DFT results

formula  symmetry  case  theory  remark  result
bixbyite In2O3  Ia-3  Mg on In's site next to Mg on In's site  HSE06 hybrid DFT  -  trap level Et − Ev (0/2−) 1.66 eV; trap depth Ec − Et (0/2−) 0.94 eV
zinc gallium selenide  P-42m, no. 111  silicon incorporated on the gallium sublattice  DD-RSH-CAM  -  trap level Et − Ev (+/0) 2.58 eV; trap depth Ec − Et (+/0) 0.02 eV
Ba2LaAg5S6  C2/m  Ba on Ag's site, site 4i at 0.36 0 0.04  HSE06 hybrid DFT  -  trap level Et − Ev (+/0) 2.21 eV; trap depth Ec − Et (+/0) 0.04 eV
BaGa2Se4  Cccm, no. 66  nitrogen incorporated on the selenium sublattice, 8l site at (0.24, 0.91, 0)  HSE06 hybrid DFT  -  trap level Et − Ev (+/0) 0.05 eV; trap depth Ec − Et (+/0) 2.76 eV; trap level Et − Ev (0/−) 0.98 eV; trap depth Ec − Et (0/−) 1.83 eV
4H-silicon carbide  -  sulfur incorporated on the carbon sublattice adjacent to sulfur incorporated on the carbon sublattice  r2SCAN meta-GGA  S_C–S_C(+4) may not be converged  trap level Et − Ev (4+/3+) 1.15 eV
AgMg2AlSe4  I-42m  Mg on Al's site  r2SCAN+rVV10 with HSE06 band edges  further charges may be stable  trap level Et − Ev (0/−) 0.76 eV; trap depth Ec − Et (0/−) 2.14 eV
polar orthorhombic hafnium dioxide  Pca2_1, no. 29  tantalum incorporated on the hafnium sublattice adjacent to strontium incorporated on the hafnium sublattice  PBE0  some electrons of Sr_Hf–Ta_Hf(-5) may be the host's own; Sr_Hf–Ta_Hf(-5) may not be converged; some electrons of Sr_Hf–Ta_Hf(-6) may be the host's own; Sr_Hf–Ta_Hf(-6) may not be converged  trap level Et − Ev (5−/6−) 6.32 eV
baddeleyite (zirconium oxide)  -  fluorine interstitial defect adjacent to chlorine incorporated on the oxygen sublattice  HSE06 hybrid DFT  -  trap level Et − Ev (2+/0) 1.47 eV; trap depth Ec − Et (2+/0) 3.74 eV; trap level Et − Ev (0/−) 4.98 eV; trap depth Ec − Et (0/−) 0.23 eV
Sr6Al7O16F  I-42d, no. 122  oxygen antisite on the fluorine site  r2SCAN with HSE06 band edges  further charges may be stable  trap level Et − Ev (0/−) 3.14 eV; trap depth Ec − Et (0/−) 2.12 eV
ordered BaSe0.8S0.2  Immm, no. 71  praseodymium incorporated on the barium sublattice, site at 0 0 0, multiplicity 2, Wyckoff letter a  HSE06 hybrid DFT  4f levels left out  trap level Et − Ev (+/0) 2.80 eV; trap depth Ec − Et (+/0) 0.04 eV
w-aluminum nitride  -  zirconium incorporated on the aluminum sublattice adjacent to boron incorporated on the aluminum sublattice  HSE06 hybrid DFT  some electrons of B_Al–Zr_Al(-2) may be the host's own  trap level Et − Ev (−/2−) 5.51 eV; trap depth Ec − Et (−/2−) 0.09 eV
ordered Hf0.5Zr0.5O2  Pc, no. 7  yttrium incorporated on the hafnium sublattice adjacent to lanthanum incorporated on the hafnium sublattice, alloy in an ordered configuration  PBE0  the host may rearrange around La_Hf–Y_Hf(+1)  trap level Et − Ev (+/0) 1.00 eV
Ba2MgBi2  Cmc21  interstitial H  DD-RSH-CAM  -  trap level Et − Ev (+/−) 0.33 eV; trap depth Ec − Et (+/−) 0.73 eV
β-gallia  -  lithium incorporated on the gallium sublattice adjacent to indium incorporated on the gallium sublattice  PBE0  the host may rearrange around In_Ga–Li_Ga(+1)  trap level Et − Ev (+/0) 1.29 eV
MgB2C2  Cmce, no. 64  carbon self-interstitial  r2SCAN with HSE06 band edges  further charges may be stable  trap level Et − Ev (0/−) 0.74 eV; trap depth Ec − Et (0/−) 1.15 eV; trap level Et − Ev (−/2−) 1.21 eV; trap depth Ec − Et (−/2−) 0.68 eV
BiB2O4F  P3_2, no. 145  tin incorporated on the bismuth sublattice  HSE06 hybrid DFT  -  trap level Et − Ev (+/−) 2.76 eV; trap depth Ec − Et (+/−) 3.19 eV